DFT results

r²SCAN run on Ba2Pd6GaSi in C2/m finished: reflectivity for light of wavelength 450 nm = 53 %, reflectivity for light of wavelength 550 nm = 51 %, reflectivity for light of wavelength 633 nm = 48 %, reflectivity for light of wavelength 650 nm = 49 %
r²SCAN run on Sc5IrAu4 in No. 123, 193Ir Mössbauer effect finished: isomer shift (IS) at the Ir site relative to Ir metal = 1.37 mm/s
r²SCAN run on CaYCo4Ge4 in P4/mmm finished: per-atom electron population of the occupied Y(4d) states = 2.2, centroid of the occupied Y 4d PDOS (EF = 0) = -2.93 eV, per-atom electron population of the occupied Co(3d) states = 8.0, centroid of the occupied Co 3d PDOS (EF = 0) = -2.01 eV, per-atom electron population of the occupied Ge(4s) states = 1.4, centroid of the occupied Ge 4s PDOS (EF = 0) = -9.35 eV
r²SCAN run on Sc2AgAl2 in No. 127 finished: interband contribution to ε2 at 0.5 eV = 62, interband contribution to ε2 at 0.75 eV = 40, interband contribution to ε2 at 1 eV = 26, interband contribution to ε2 at 1.25 eV = 23, interband contribution to ε2 at 1.5 eV = 19, interband contribution to ε2 at 2 eV = 18
r2SCAN+rVV10 run on CaAt2 (calcium astatide) in No. 164 finished: density = 5.92 g/cm3
r²SCAN run on ZnInGa2 in No. 11 finished: DOS at the Fermi level = 0.32 per eV per atom
r²SCAN run on Ni(O2)F in No. 20 finished: Curie temperature = 334 K, mean-field critical temperature = 458 K, ΘCW = 458 K, magnon bandwidth = 465 meV
r²SCAN run on Y2MnAg in No. 123 finished: optical absorption per unit volume of a small spherical particle in water between 400 and 700 nm = 27 μm²/μm³, optical absorption per unit volume of a small spherical particle in water between 700 and 1350 nm = 6.9 μm²/μm³